Calculated properties

When CdIn3AsTe4 (space group P1) is calculated with HSE06, the calculated smallest valence-to-conduction band separation at the same k-point is 1.35 eV and the calculated band gap with SOC is 1.09 eV.